Simulation summary

PBEsol run on otherwise clean Si(001)-(2×1) surface, band of the Ge-Cl stretch of Cl bonded to Ge (one mode per cell) at the reacting site before the step Cl* + H* → HCl(g) (at neighbouring atoms of two dimers in one row (Ge-Cl and Ge-H)), in-plane cell area of 2.4 nm² (remark: not checked against measurements; rough, from few k-points) finished: infrared intensity (per cell, summed over both in-plane directions) = 25 km/mol